At the B2GP-PLYP-D3(BJ)//ωB97X-D3(BJ) level, the gas-phase dissociative electron attachment e⁻ + AsMe2(OSiMe3) → AsMe2⁻ + OSiMe3 (remark: not checked against measurements) shows a thermochemical threshold energy at 0 K of 3.23 eV.
According to r2SCAN-D4//ωB97X-D3(BJ), the gas-phase ion-pair formation e⁻ + Nb(SiMe3)F4 → NbF4⁻ + SiMe3⁺ + e⁻ (remark: not checked against measurements) has a thermochemical threshold energy at 0 K of 6.97 eV.
According to CCSD(T)//ωB97X-D3(BJ), the gas-phase dissociative ionization e⁻ + SiMe3(OAc) → SiMe3 + OAc⁺ (rearranged) + 2 e⁻ (remark: not checked against measurements) has a thermochemical threshold energy at 0 K of 13.01 eV.
According to ωB97M-V//ωB97X-D3(BJ), the gas-phase dissociative ionization e⁻ + MnCp(CO)(OH2) → Mn(CO)(OH2) + Cp⁺ + 2 e⁻ (remark: not checked against measurements; a ground state's spin is unsure; spin-contaminated) has a thermochemical threshold energy at 0 K of 11.68 eV.
At the ωB97M-V//ωB97X-D3(BJ) level, the gas-phase dissociative ionization e⁻ + Mo(NCMe)2 → Mo(NCMe)⁺ (rearranged) + MeCN + 2 e⁻ (NCMe: acetonitrile) (remark: not checked against measurements) shows a thermochemical threshold energy at 0 K of 7.11 eV.
At the B2GP-PLYP-D3(BJ)//ωB97X-D3(BJ) level, the gas-phase dissociative ionization e⁻ + SiCl3(hfac) → SiCl2(hfac)⁺ + Cl + 2 e⁻ (hfac: hexafluoroacetylacetonato) (remark: not checked against measurements) shows a thermochemical threshold energy at 0 K of 10.07 eV.
At the B2GP-PLYP-D3(BJ)//ωB97X-D3(BJ) level, the gas-phase dissociative ionization e⁻ + TePhCl → TePh + Cl⁺ + 2 e⁻ (remark: not checked against measurements) shows a thermochemical threshold energy at 0 K of 15.43 eV.
At the B2GP-PLYP-D3(BJ)//ωB97X-D3(BJ) level, the LaCl(NiPr2) + Cl⁻ channel of DEA to gaseous LaCl2(NiPr2) (remark: not checked against measurements) shows a thermochemical threshold energy at 0 K of 1.86 eV.